Calculated properties

According to r2SCAN+rVV10, the band of the Si-B stretch of BH2 bonded to Ge and Si (mixed with the skeletal bend at Ge bonded to B and two Si; motion of the slab's own bonds; one mode per cell) at the reacting site after the step BH3(g) → BH2* + H* (at the two atoms of one dimer (bare Si and bare Ge)) on Si (001) (2×1 phase, H-capped elsewhere) (cell area 2.4 nm²) (remark: not checked against measurements; this method's intensities are noisy on Si and Ge, and weak ones by twofold or more; the product may have lower forms) has an IR intensity per cell with the field normal to the surface of 1.0 km/mol.

According to transition-state theory on r2SCAN+rVV10 with RPBE's prefactor, a single Hf adatom on Co(0001) (remark: this method missed its lab check on barriers; only a scale, as the barrier is under 3 kT) has a Γ_hop per path in the easiest direction at 400 °C of 9.4e+10 s⁻¹.

At the CCSD(T)//PBE0-D3(BJ) level, the gas-phase reaction TaO(OiPr)3 → Ta(O)H(OiPr)2 + Me2CO (remark: not checked against measurements; the saddle lies below the separated products) shows a one-step activation enthalpy at 298 K of 189.6 kJ/mol.

At the harmonic transition-state theory on RPBE//rev-vdW-DF2 level, the reaction RuO(cod)* → RuO* + cod* on Ru(0001) (cod: 1,5-cyclooctadiene) (remark: the saddle has no imaginary mode on a rigid slab; DFT didn't follow the whole path) shows a log10(k_f/s⁻¹) at 200 °C of -7.5, a log10(k_f/s⁻¹) at 300 °C of -4.1, a log10(k_f/s⁻¹) at 400 °C of -1.8 and a log10 of the reverse rate coefficient in s⁻¹ per surface site at 300 °C, for unit coverages of the reacting species of 0.9.

According to HSE06 on r2SCAN geometries, an O atom (bonded to 2 Ga and 1 Zn; 2.78 Å from the defect) at an O vacancy holding two H (charge +2; as one H on metal and a hydroxyl; the missing O was bonded to 2 In and 1 Ga; nearest metals Ga at 1.7 Å, In at 2.0 Å, In at 2.4 Å, Ga at 3.3 Å and Zn at 3.8 Å) in low-density a-InGaZnO4 (ρ = 4.75 g/cm³) (remark: such values missed their lab check; a learned potential made the glass) has an oxygen-17 quadrupolar coupling C_Q of 5.55 MHz.

According to r2SCAN with HSE06 band edges, Se on O's site in HfO2 [Pca21] (on the 4a site with 3 Hf + 1 O neighbours at a mean 2.21 Å) (remark: the host's gap may be too narrow; the carriers probably lie mostly on the host's atoms) has a charge-state transition level (2+/0) referenced to the VBM of 2.02 eV and a charge-state transition level (2+/0) under the CBM of 4.07 eV.

At the HSE06 on r2SCAN+rVV10 geometries level, antipolar orthorhombic (Pbca) Hf0.5Zr0.5O2 with Mg on 3.12% of the cation sites and compensating vacancies on 1.56% of the O sites (clamped to the polar phase's (111) plane at +3% biaxial strain, in its own lowest orientation, one quasi-random Zr16Hf15MgO63 cell) (remark: not checked against measurements) shows a calculated band gap (counting any defect levels) of 5.34 eV.

According to ωB97M-V//ωB97X-D3(BJ), the gas-phase silylation TiF4 + SiHCl3 → Ti(SiCl3)F3 + HF has an Eckart tunneling coefficient of the highest-lying transition state at 100 °C of 1.5, an Eckart tunneling coefficient of the highest-lying transition state at 200 °C of 1.3, an Eckart tunneling coefficient of the highest-lying transition state at 300 °C of 1.2 and an Eckart tunneling coefficient of the highest-lying transition state at 400 °C of 1.1.

At the r2SCAN meta-GGA level, the Σ11 (332)[1-10] symmetric tilt grain boundary in diamond-cubic C (remark: not checked against measurements; the work of separation may be too high; may not be converged) shows a work of separation of the interface of 6.45 J m-2.

At the RPBE//rev-vdW-DF2 level, the reaction SiBrI2* → SiBrI* + I* on Si-terminated C49-TiSi2(021) (axes a < c < b) (remark: not checked against measurements; the surface itself rearranges; an adsorbate has partly split) shows an energy of reaction with all species adsorbed separately of -0.73 eV.

At the transition-state theory on optB88-vdW//r2SCAN+rVV10 level, the reaction SiH3Me → SiH2Me* + H* (SiH3Me = methylsilane) on amorphous Al2O3 with 7.2×10¹⁴ OH/cm² (1.11 nm² supercell, gas pressure 10 Pa) (remark: r2SCAN+rVV10 missed its lab check on sticking probabilities; includes a surface proton's move; one patch of a glass that a learned potential made; the slab has a lower form; with estimated vibrations) shows a log10 of the rate constant from the adsorbed state in s⁻¹ at 250 °C of 0.4.

At the ωB97M-V//ωB97X-D3(BJ) level, the gas-phase dissociation MoO(OMe) → Mo(OMe) + O (remark: not checked against measurements) shows a bond dissociation energy at 0 K of 6.61 eV.

At the RPBE+D4 level, Cl substituting for Si at the coincidence interface of Pnma NiSi(010) with two sheets of graphene (one solute atom in 1.13 nm², cells matched 4:21 at the surfaces, in-plane twist 12.6°, graphene strains 2.4% and 1%) (remark: not checked against measurements; an idealized interface, with no sites tried inside the graphene; the solute relaxes over 1 Å off that site) shows a solute binding energy at the most stable site relative to a substitutional site in bulk NiSi, negative if bound of -3.59 eV.

According to r2SCAN+rVV10, the reaction C4H9O2* + H2 → C4H10O2 + H* at a full inhibitor layer of butanal (bound by butanal + H* → C4H9O*; 3.0 per nm²) on hydroxylated monoclinic ZrO2(-111), with 4.5 bridging OH per nm² (1.33 nm² cell) (remark: the reference surface relaxed to a lower form) has a H–O separation at the saddle point for the bond that forms of 1.15 Å, a H–Zr separation at the saddle point for the bond that forms of 2.03 Å, an interatomic H–H distance at the TS for a bond that breaks of 1.07 Å, an O-Zr interatomic distance at the TS geometry (shorter of two bonds broken in the reaction) of 2.34 Å, a longer of the two scissile O–Zr bond lengths in the TS geometry of 2.83 Å and a lower limit on the imaginary-mode wavenumber at the TS of 158 cm⁻¹.

At the r2SCAN+rVV10 level, SrTiO3 (perovskite, 4 f.u. cell, 1 La in place of Sr, 1 Al in place of Ti) (most energetically favorable configuration examined, (001) film epitaxially constrained to the LaNiO3 lattice, symmetry P2) (remark: not checked against measurements; for one orientation of the dopants) shows a ΔE_strain relative to the unstrained structure of 18.1 meV per formula unit, a mean of the two in-plane principal stresses (tension taken as positive) of -4.3 GPa and a biaxial epitaxial strain η (negative = compressive, positive = tensile) of -1.54 %.

According to LC-ωPBE-D3(BJ)/SMD//B3LYP-D4 with no outer waters, the aqueous conversion of [Mg(HO2)(H2O)5]⁺ (octahedral, singlet, ligand bound by 1 O, protonated at O) to [Mg(HO2)(H2O)4]⁺ (octahedral, singlet, ligand bound by 1 O and 1 OH, protonated at coordinated O) (balanced by liquid water; ligand, in any protonation state: peroxide) (remark: not checked against measurements) has a ΔG° at 25 °C of 0.6 kJ/mol.

According to HISS, a Si dangling bond (backed by three Si, a centre of the Pb family) near the interface of Si4O5N2/Si(001) (0.9 Å into the Si from interface 1, total charge 0, reaction: Si-H → bare Si + H on a nearby anion) (remark: one path at one site in one model; the bonds that change differ from those named; the same calculation in HSE06 missed its lab check) has a forward activation energy of 2.19 eV, a reverse reaction barrier of 1.05 eV and an energy difference between final and initial states, E_f − E_i of 1.14 eV.

At the LAK on r2SCAN geometries level, Ti-doped ZnO (P63mc, 2.78% of Zn sites substituted, 1.2×10²¹ cm⁻³) (non-SOC calculation, ordered array of neutral impurities, host at its undoped r2SCAN lattice constants) (remark: the same calculation in HSE06 missed its lab check) shows an optical band gap widening of the undoped host with the same number of electrons in the rigid-band model of 1.856 eV, an optical effective mass for the same electron doping modeled by a rigid Fermi-level shift in the undoped host of 0.561 m₀ and an unscreened free-carrier plasma energy from rigid filling of the undoped host's conduction bands to the same electron concentration of 2.40 eV.

At the RPBE//rev-vdW-DF2 level, the SiI2CH3* → CH3* + SiI2* step on the Si-terminated ZrSi2(021) slab (bulk axes ordered c < a < b) (remark: only an estimate, as no saddle converged) shows a forward activation barrier from the adsorbed reactant of 1.47 eV.

According to DD-PBE0 on HSE06 geometries, W_Ga in β-Ga2O3 (charge +2, spin 1/2, on the Ga site with 6 O at a mean 2.00 Å, about Cs symmetry, nucleus: O with 3 Ga at 1.91 to 2.12 Å and 1 W at 2.07 Å, 2.07 Å from the atom with the most spin, mean of 2 alike) has an isotropic hyperfine parameter a for ¹⁷O of -0.47 MHz, an anisotropic ¹⁷O hyperfine coupling constant b (A∥ = a + 2b) of -3.82 MHz, a ¹⁷O quadrupole coupling constant of -2.19 MHz and a Voronoi atomic spin population ρ of 0.037 electrons.

According to RPBE//r2SCAN+rVV10, the reaction CH3* → CH3(g) (desorption of a radical) at a surface In atom on InN(0001) with H background coverage around the reaction site (75% H coverage of the top-layer atoms, H bonded to a neighbouring In, lateral cell area 1.30 nm²) (remark: not checked against measurements) has a desorption energy (E_des) of 1.90 eV.

At the optB88-vdW//rev-vdW-DF2 level, the reaction Mo(cyclo[CCHCHCHCH])CpCl2* → MoCpCl2* + cyclo[CCHCHCHCH]* on Mo(110) (remark: the same calculation in rev-vdW-DF2 missed its lab check) shows a forward activation barrier from the adsorbed reactant of 1.03 eV.

According to B3LYP-D4/C-PCM, the second transition state in the aqueous cleavage of the Si-O bond of Si(OSiH3)(OH)2-OSiH3 (a cluster model of SiO2) by OH⁻ with N(CH3)4⁺ (3 further explicit waters, etchant at 1 mol/L, its parts already together, associative path; at this point: Si-O breaks) has a d(Si–O) for the bond to the leaving group of 2.290 Å and an absolute value of the imaginary frequency of 193 cm⁻¹.

At the transition-state theory on rev-vdW-DF2//r2SCAN+rVV10 level, the reaction O-H* + MoCl5 → O-MoCl4* + HCl at a full inhibitor layer of ethanol (bound by EtOH + OH* → C2H5O* + H2O; 3.4 per nm²), less one molecule per cell, on amorphous MoO3 surface bearing 4.1 OH groups per square nanometer, a model of the native oxide on Mo metal (1.46 nm² supercell, gas pressure 10 Pa) (remark: not checked against measurements; a structure isn't fully relaxed; from a constrained structure, not a true saddle; its electronic state is in doubt; one patch of a glass that a learned potential made; the top may be a constrained point on the way into the layer; with estimated vibrations) shows an Arrhenius activation energy E_a with the adsorbed state as initial state, T = 400 °C of 0.58 eV, a log10 of the rate constant from the adsorbed state in s⁻¹ at 400 °C of 9.6 and a base-10 logarithm of the reactive sticking coefficient, 400 °C of -0.2.